Computed values

aluminum (111) surface, bare before adsorption, with 3.6 × 10¹⁴ Cl atoms/cm² adsorbed (lateral cell area of 0.83 nm²) was studied in r2SCAN+rVV10 (remark: a rebuilt layer, which a real surface needn't reach; from a provisional projection), where its mean ICOHP of the intact back bonds to Al before the modification (surface Al bonded to 1 Cl of the added atoms) equals -1.94 eV and its mean ICOHP of the intact back bonds to Al after the modification (surface Al bonded to 1 Cl of the added atoms) equals -1.90 eV.
Within r²SCAN, an interstitial H atom in zinc-blende AlAs [#216] (charge +1, Cs but nearly C3v symmetry, local vibrational mode: the 4th highest of 6, in a phonon gap) (remark: its lab check passed, but had no case like this) is found to have a harmonic wavenumber of 269 cm-1.
the breakup of the free negative ion MnBr(CO)3⁻ into Mn(CO)3⁻ and Br fragments was studied in ωB97M-V//ωB97X-D3(BJ) (remark: not checked against measurements; the double hybrid and the other functionals disagree; a ground state's spin is unsure; spin-contaminated), where its dissociation energy at 0 K equals 4.39 eV.
Within r2SCAN+rVV10//rev-vdW-DF2, H–I bond scission of HI* to H* + I* over Co(0001) (remark: not checked against measurements) is found to have a reaction energy (each species adsorbed separately) of -2.28 eV.
Within r²SCAN, self-trapped holes (a peroxide at charge +2) in amorphous In-Zn oxide (In:Zn = 1:2) (on atoms within a few Å of an O site at the top of the valence band, originally bonded to Zn at 1.93 Å, Zn at 1.97 Å, Zn at 2.00 Å, Zn at 2.03 Å) (remark: a learned potential made the glass; not checked against measurements, and a related check on crystals missed; one site in one model; the holes would rather be in the valence band) is found to have a transition level below conduction band (+2/0) of 1.42 eV and a transition level above valence band (+2/0) of -0.31 eV.
Within r2SCAN+rVV10, an F atom (bonded to Si of the surface) of reacted WF6 (split into F5W (on Si) and F (on Si)) on clean (010) face of orthorhombic NiSi (Pnma, shortest axis b) (adsorbate coverage of 0.89 per nm²) (remark: the thin slab distorts; the surface is metastable, as it has a lower form; other products may be lower) is found to have a bond length F-Si (to the surface) of 1.60 Å and a height above the adsorbate-free surface's top heavy atom of 1.5 Å.
Within LAK with a full core hole on r2SCAN geometries, an O atom (neighbours Zn at 1.92 Å (which has 4 O), In at 2.16 Å (6 O), In at 2.17 Å (6 O), In at 2.24 Å (5 O)) in a-In–Ga–Zn–O with cation ratio In:Ga:Zn = 4:1:1 (quenched, defect-free, sample ID 4, 1 eV broadening applied, energy calibrant: measured ZnO peak) (remark: not checked against measurements; a learned potential made the glass) is found to have a peak cross-section of the O K-edge absorption (1st of 3 peaks) of 0.99 Mb, a peak cross-section of the O K-edge absorption (2nd of 3 peaks) of 0.86 Mb and a peak cross-section of the O K-edge absorption (3rd of 3 peaks) of 0.87 Mb.
gaseous SnCl4(NMe3) (name: tetrachloro(trimethylamine)tin) was studied in ωB97X-D3(BJ), where its zero-point energy equals 3.544 eV.
SrAu3In3 [Pmmn] (r2SCAN structure, axes a < b < c) was studied in r2SCAN with spin–orbit coupling + Boltzmann transport with a constant mean free path (remark: the same calculation in r2SCAN missed its lab check; a component's sign depends on the scattering that is assumed), where its ordinary weak-field Hall coefficient at 295 K (negative if electron-like) (field along a) equals 1.24 ×10⁻¹⁰ m³/C, its ordinary weak-field Hall coefficient at 295 K (negative if electron-like) (field along b) equals 1.97 ×10⁻¹⁰ m³/C, its ordinary weak-field Hall coefficient at 295 K (negative if electron-like) (field along c) equals 1.69 ×10⁻¹⁰ m³/C and its ordinary weak-field Hall coefficient at 295 K (negative if electron-like) (averaged over directions) equals 1.63 ×10⁻¹⁰ m³/C.
neutral Si–N hydrolysis of Si(NH2)2(OH)-NHSiH3 (Si3N4 cluster model) in water (extra explicit H2O: 3, medium: pure water, mechanism: associative) was studied in DLPNO-CCSD(T)/CBS//B3LYP-D4 plus ωB97M-V/SMD solvation (remark: this method missed its lab check), where its Gibbs energy of the reactant complex relative to the separated reactants (25 °C) equals 27.0 kJ/mol, its Gibbs energy of the first transition state relative to the separated reactants (Si-O forms, 25 °C) equals 64.8 kJ/mol, its Gibbs energy of the first intermediate relative to the separated reactants (adduct, 25 °C) equals 61.8 kJ/mol, its Gibbs energy of the second intermediate relative to the separated reactants (adduct, 25 °C) equals -3.3 kJ/mol, its Gibbs energy of the third transition state relative to the separated reactants (H transfer, 25 °C) equals 38.2 kJ/mol and its Gibbs energy of the third intermediate relative to the separated reactants (adduct, 25 °C) equals 37.2 kJ/mol.
Within ωB97X-D3(BJ), the transition structure for gas-phase silyl-group transfer between SiH2Cl2 and SiH4 to form SiH3SiHCl2 and H2 (on the S = 0 spin surface) is found to have a Si-H distance (shorter breaking bond) of 1.64 Å, a Si-H Mayer bond order (shorter breaking bond) of 0.55, a Si-H distance (longer breaking bond) of 1.81 Å, a Si-H Mayer bond order (longer breaking bond) of 0.30, a Si-Si distance (forming bond) of 2.58 Å and a Si-Si Mayer bond order (forming bond) of 0.53.
the gas-phase formation of Al(CH3)2I and H2 from AlH(CH3)2 and HI by protonolysis was studied in ωB97X-D3(BJ), where its Al-I distance (new bond in the first product) equals 2.47 Å, its Al-I Mayer bond order (new bond in the first product) equals 1.13, its Hirshfeld charge on the Al in the first product equals 0.53 e, its H-H distance (new bond in the second product) equals 0.76 Å and its H-H Mayer bond order (new bond in the second product) equals 1.00.